[DFT (r2SCAN)] rutile TiO2 [P42/mnm], vacancy of Ti, net spin 1 μB at charge -3 and 0 μB at charge -4 (remark: one charge is never the lowest (negative U); one charge would lose its carrier to a band; depends on the cell's size; the host itself traps this carrier about as well; this method missed its lab check): transition level above valence band (-3/-4) = -0.36 eV, transition level below conduction band (-3/-4) = 2.58 eV
[DFT (r2SCAN)] Au at the Σ9 (221)[1-10] symmetric tilt grain boundary in bcc Mo, substituting for Mo 0.8 Å from the boundary plane, one solute atom per 0.89 nm² (remark: this method missed its lab check): segregation energy from a substitutional site in bulk Mo (negative if bound) = -1.52 eV
[PBEsol on HSE06 geometries] monoclinic HfO2 [P21/c], Lu on Hf's site next to interstitial Cu, charge -1, spin 1/2, about C1 symmetry, nucleus: Lu with 7 O at 2.20 to 2.31 Å and 1 Cu at 2.64 Å, part of the defect, 2.64 Å from the atom with the most spin (remark: this charge is never the stable one): net spin on the atom (in its Voronoi cell) = 0.002 electrons
[hybrid DFT (HSE06)] B_Si + H near the Si3N4/Si(001) interface, 3.8 angstroms inside the silicon from interface 1 (remark: one site in one model; not checked against measurements): binding energy (positive if bound) relative to interstitial H 8.5 Å into the Si (Fermi level at the VBM of Si) = 1.36 eV, binding energy (positive if bound) relative to interstitial H 8.5 Å into the Si (Fermi level at mid-gap of Si) = 1.36 eV, binding energy (positive if bound) relative to interstitial H 8.5 Å into the Si (Fermi level at the CBM of Si) = 0.82 eV
[PBEsol on HSE06 geometries] hexagonal La2O3, point defect Sn_{La}, charge -2, spin 1/2, about C1 symmetry, nucleus: O with 1 Sn at 2.31 Å and 3 La at 2.31 to 2.45 Å, 2.31 Å from the atom with the most spin, mean of 2 alike (remark: this charge is never the stable one): isotropic ¹⁷O hyperfine coupling a = -14.9 MHz, axial ¹⁷O hyperfine coupling b (A∥ = a + 2b) = -8.57 MHz, quadrupole coupling eQVzz/h of ¹⁷O = -1.75 MHz, net spin on the atom (in its Voronoi cell) = 0.076 electrons
[HSE06-D3(BJ)//r2SCAN+rVV10 with a ωB97M-V cluster correction] β-Si3N4(10-10) with 4.5 NH2 and 4.5 NH per nm², etch step (*N)3SiF + HCl(g) → (*N)2SiClF + *NH (HCl breaking the Si-N back bond), 1.32 nm² cell (remark: not checked against measurements): reaction energy (from the separated reactants to the product) = 0.50 eV
[r2SCAN+rVV10//rev-vdW-DF2] the reaction SiH3N(CH3)2* → N(CH3)2* + SiH3* on Si-terminated TaSi2(10-12) precovered with 11.8 Si per nm², 1.53 nm² cell (remark: the same calculation in rev-vdW-DF2 missed its lab check on clean surfaces' barriers): activation barrier from the adsorbed reactant = 0.51 eV, reverse activation barrier from the separately adsorbed products = 1.25 eV, energy of the transition state relative to the gas-phase reactant = -0.71 eV
[DFT (r2SCAN)] ceria (CeO2) [Fm-3m, No. 225], point defect Sr_{Ce}: Bader charge of the Sr atom (defect charge +2) = 1.63 e, Bader charge of the Sr atom (defect charge 0) = 1.61 e, Bader charge of the Sr atom (defect charge -2) = 1.59 e
[ωB97M-V//ωB97X-D3(BJ)] gaseous Fe(CO)3(PF3), name: tricarbonyl(trifluorophosphine)iron (remark: a ground state's spin is unsure): Fe 3d share of the orbital emptied by vertical ionization = 53 %, C 2p share of the orbital emptied by vertical ionization = 16 %, O 2p share of the orbital emptied by vertical ionization = 8 %, C 2s share of the orbital emptied by vertical ionization = 6 %, Fe 4s share of the orbital emptied by vertical ionization = 5 %, share of the orbital emptied by vertical ionization that lies outside the free atoms' occupied shells = 4 %
[DFT (r2SCAN)] Sb substituting for Si at the coincidence interface of Si-terminated NiSi2(111) with N-terminated TiN(111), one solute atom per 0.88 nm², matched at 7:12 surface cells, rotated by 10.9°, TiN strained by -2.8% and -2.8% (remark: not checked against measurements; an idealized interface, with no sites tried inside the TiN; the fracture surfaces are metastable; the conductor would break within itself first): free-surface segregation energy from a substitutional site in bulk NiSi2 (negative if bound) (solute on the TiN fracture surface) = -3.32 eV
[optB88-vdW//rev-vdW-DF2] HCOOH on EtCp-precovered Ir(111) (1.9 EtCp/nm²), 1.61 nm² surface supercell (remark: the same calculation in rev-vdW-DF2 missed its lab check on clean surfaces): adsorption energy (negative if bound) = -0.71 eV
[ωB97M-V with measured sublimation enthalpies and rev-vdW-DF2's formation energy of the solid] reaction 2 Co(EtCp)2(g) + SiHCl3(g) → Co2Si(s) + 11/3 cyclo[C(CHCH3)CHCHCHCH](g) + 7/6 C2H4(g) + 3 HCl(g) (remark: this method missed its lab check): reaction enthalpy at 298 K = 4.13 eV
[r2SCAN on HSE06 geometries] 4H-SiC [P63mc, No. 186], Cl_{C}–N_{C}, 4H polytype, charge -1, spin 1/2, on the hexagonal site of C and the hexagonal site of C, about C1 symmetry, nucleus: C with 4 Si at 1.83 to 1.89 Å, 1.83 Å from the atom with the most spin: net spin on the atom (in its Voronoi cell) = 0.031 electrons
[r2SCAN on r2SCAN+rVV10 geometries] N impurity replacing O at the 180° DW on (010) in the polar o-phase (Pca2_1) of HfO2, with the tetragonal pattern kept and the polar layers in register, at +1% biaxial strain across the polar axis, charge -1, defect at (0.25, 0.75, 0.25) of the non-polar parent's cell, 3-fold O site, one defect per 53 Å² of wall (remark: not checked against measurements; uncorrected for its images' field, which can attract the wall): binding energy to the wall (positive if they attract) = 0.102 eV, size of its energy difference between the two domains = 0.000 eV
[r2SCAN with half a core hole] amorphous ternary oxide containing indium and gallium in a mole ratio of 3 to 1, O atom (neighbours Ga at 1.86 Å (which has 4 O), In at 2.05 Å (4 O), In at 2.37 Å (6 O); 2.42 Å from the defect) at an O vacancy (charge 0; the missing O was bonded to 2 In and 1 Ga; nearest metals In at 1.6 Å, Ga at 1.6 Å, In at 2.3 Å, In at 3.2 Å and Ga at 3.5 Å), broadening width 1 eV, energies corrected to reproduce the experimental peak in ZnO (remark: not checked against measurements; a learned potential made the glass): peak cross-section of the O K-edge absorption (1st of 5 peaks) = 0.66 Mb, peak cross-section of the O K-edge absorption (2nd of 5 peaks) = 0.87 Mb, peak cross-section of the O K-edge absorption (3rd of 5 peaks) = 0.91 Mb, peak cross-section of the O K-edge absorption (4th of 5 peaks) = 0.79 Mb, peak cross-section of the O K-edge absorption (5th of 5 peaks) = 0.42 Mb
[DFT (r2SCAN)] diffusion of the pair of substitutional P and a vacancy on Al sites along the (112)[1-10] symmetric tilt grain boundary in θ-CuAl2 (remark: not checked against measurements; a lower path may exist): migration barrier (along [11-1]) = 1.24 eV
[r2SCAN+rVV10] ferroelectric o-phase (Pca21) Hf0.5Zr0.5O2 (111) layer between two grounded Ru (0001) contacts, 6 cation planes thick, ordered alloy, hcp Ru strained to fit the film, abrupt single-domain model, polarization counted from cubic fluorite, with Mo in place of the metal of the electrode's first plane at its top interface, polarized away from the top interface, at the interface that the polarization points away from (remark: not checked against measurements): distance from the film's outermost cations to the electrode's first plane = 2.84 Å, buckling of the electrode's first plane = 0.33 Å, Bader charge of the nearer half of the electrode = 2.65 e/nm², mean Bader charge of the film's outermost O = -1.30 e, greatest height of the film's O beyond its outermost cations = 1.29 Å
[hybrid DFT (HSE06)] rutile SnO2, point defect Au_{Sn}, charge 0, spin 1/2, about C2h symmetry, nucleus: O with 2 Sn at 2.01 to 2.02 Å and 1 Au at 2.20 Å, 2.2 Å from the atom with the most spin, mean of 2 alike: isotropic ¹⁷O hyperfine coupling a = -103 MHz, axial ¹⁷O hyperfine coupling b (A∥ = a + 2b) = -35.3 MHz, quadrupole coupling eQVzz/h of ¹⁷O = 7.83 MHz, field-gradient asymmetry η = 0.14, net spin on the atom (in its Voronoi cell) = 0.216 electrons, net s spin on the atom (in its PAW sphere) = 0.013 electrons
[DFT (r2SCAN)] zinc-blende InP [F-43m, No. 216], point defect Cl_{i}, at the energy minimum of the migration path (remark: this method missed its lab check): relaxation volume (charge -1, Fermi level at the valence band top) = 25.0 Å³, relaxation volume (charge -1, Fermi level at the conduction band bottom) = 11.3 Å³
[DFT (r2SCAN)] GaAs (F-43m) with F on 3.12% of the As sites (6.9×10²⁰ cm⁻³), periodic array of neutral dopants, at the undoped r2SCAN lattice, lowest competing form, site symmetry 3m (remark: not checked against measurements): energy relative to the preferred form with site symmetry mm2 = 0.52 eV, mean nearest-neighbor distance of F = 2.425 Å, shortest nearest-neighbor distance of F = 2.240 Å, longest nearest-neighbor distance of F = 2.979 Å, displacement of F from the lattice site = 0.94 Å
[ωB97M-V/SMD//B3LYP-D4 with no outer waters] aqueous conversion of [TiCl2(OH)2(H2O)2]⁻ (distorted octahedral, doublet) to [TiCl2(OH)2(H2O)]⁻ (trigonal bipyramidal, doublet), balanced with H2O(l) (remark: not checked against measurements): standard Gibbs energy change at 25 °C = 0.1 kJ/mol
[HSE06 ΔSCF on r2SCAN+rVV10 geometries] clean Ge(100)-p(2×2) with buckled dimers, O atom (in MoO2; bonded to Mo, and to Ge of the surface) of the adsorbed product of the step MoO2Cl* → MoO2* + Cl* (earlier: MoO2Cl2 dissociates at its bond to Cl), at a coverage of 0.78/nm² (remark: not checked against measurements; the product may have lower forms): core-level O 1s binding-energy shift (relative to O bonded to Mo in gaseous MoO2Cl2) = -3.82 eV
[r2SCAN+rVV10] α-cristobalite SiO2(101) surface with 4.9 single silanol groups per nm², band of the antisymmetric deformation of CH3 bonded to C (2 modes per cell) at the reacting site before the step O-Ru(EtCp)* + N2H4 → O-Ru(NHNH2)* + EtCpH (earlier: Ru(EtCp)(dmpd) binds at O-H and loses dmpd as Hdmpd; dmpd = 2,4-dimethylpentadienyl), 1.6 nm² supercell (remark: such values missed their lab check in r2SCAN+rVV10): harmonic wavenumber of the band's lowest mode = 1486 cm-1, harmonic wavenumber of the band's highest mode = 1499 cm-1, harmonic wavenumber (as seen by a field normal to the surface) = 1488 cm-1, harmonic wavenumber (as seen by a field parallel to the surface) = 1499 cm-1
[HSE06 on r2SCAN geometries] amorphous In-Ga-Zn oxide (In:Ga:Zn = 10:1:1), In atom (bonded to 6 O at 2.07 to 2.30 Å), defect-free, quenched sample 6 (remark: such values missed their lab check, which had only other elements; a learned potential made the glass): quadrupole coupling C_Q of ¹¹⁵In = -235 MHz
[DFT-PBEsol] interstitial N at the coincidence interface of Si-terminated CoSi2(111) with bcc Ta(110), one impurity atom per 1.22 nm², near-coincidence match of 5:8 surface cells, in-plane rotation 24.7°, misfit accommodated by straining the tantalum 0.5% and -1.5% (remark: not checked against measurements; an idealized interface, with no sites tried inside the Ta): segregation energy from its most stable form, which pushes one Co off its site into an interstice, in bulk CoSi2 (negative if bound) (most stable site) = -3.42 eV
[rev-vdW-DF2] Si2H6/CO-covered tetragonal MoSi2(112) (Si-terminated, 9.7 CO/nm²), 1.24 nm² surface supercell (remark: the surface itself rearranges; the layer has a lower arrangement that the search missed; may include a further rebuilding of the surface): longest Si-H bond length within the adsorbate = 1.51 Å, Si-Si bond length within the adsorbate = 2.35 Å
[r2SCAN ΔSCF on r2SCAN+rVV10 geometries] hydroxylated β-Ga2O3(010), with 5.8 terminal OH and 5.8 bridging OH per nm², Sn atom (in C4H12N2Sn; bonded to 2 N, and to 4 O of the surface) of the adsorbed product of the step O-H* + O-Sn(NMe2)3* → (O)2Sn(NMe2)2* + HNMe2 (earlier: Sn(NMe2)4 binds at O-H and loses NMe2 as HNMe2), coverage 0.73 per nm² (remark: not checked against measurements; the product may have lower forms): core-level Sn 3d5/2 binding-energy shift (relative to Sn bonded to 4 N in gaseous Sn(NMe2)4) = -0.35 eV, initial-state part of the Sn 3d5/2 shift (relative to Sn bonded to 4 N in gaseous Sn(NMe2)4) = 0.39 eV, final-state (screening) part of the Sn 3d5/2 shift (relative to Sn bonded to 4 N in gaseous Sn(NMe2)4) = -0.74 eV
[r2SCAN + SOC] YPtGe2 [Immm], r2SCAN structure, axes a < b < c: ballistic conductance per area (across the (111) plane) = 0.306 ×10¹⁵ S/m²
[PBEsol + Landauer transport] symmetric Σ17 (530)[001] tilt boundary in bcc W with O atoms at the interface, interstitial, 3.42 solute atoms/nm² (remark: the same calculation in r2SCAN missed its lab check on pure metals' clean boundaries; the solute changed the boundary's structure; the functionals differ widely on the added resistance; may not be converged): specific resistance added to the clean boundary's = -0.16 fΩ m², specific resistance = 1.24 fΩ m², mean electron reflection probability = 53.4 %, Landauer conductance per area = 0.4300 ×10¹⁵ S/m²
[RPBE] S diffusion along the coincidence interface of Cu(111) with C-terminated 3C-SiC(-1-1-1), matched at 13:9 surface cells, rotated by 13.9°, SiC strained by -1.4% and -1.4% (remark: the same calculation in r2SCAN missed its lab check; an idealized interface; may depend on the cell's width): activation energy including any defect formation (along [-101]) = 1.62 eV, activation energy including any defect formation (along [1-21]) = 1.62 eV, activation energy in the easiest direction minus the bulk's = 0.34 eV, activation energy in the easiest direction minus the bulk's, plus the segregation energy = -0.62 eV
[r2SCAN ΔSCF] amorphous oxide with a metal composition of In:Ga:Zn = 2:1:3, O atom (neighbours Zn at 1.86 Å (which has 4 O), Ga at 2.01 Å (5 O), Zn at 2.02 Å (4 O), Zn at 2.36 Å (4 O); 2.51 Å from the defect) at interstitial H (charge -1; as H on metal; nearest metals Zn at 1.6 Å, Zn at 1.7 Å, Zn at 2.8 Å, Zn at 2.8 Å and Ga at 3.0 Å) (remark: not checked against measurements; a learned potential made the glass; usually not the lowest form at this charge; without the cell's charged background, about 0.2 eV higher per unit of positive charge): core-level O 1s binding-energy shift (relative to its element's mean in the defect-free film) = -0.27 eV
[CCSD(T)//ωB97X-D3(BJ)] the gas-phase dissociative ionization e⁻ + InF3(OMe2) → InF3⁺ + Me2O + 2 e⁻ (remark: not checked against measurements): thermochemical threshold energy at 0 K = 14.49 eV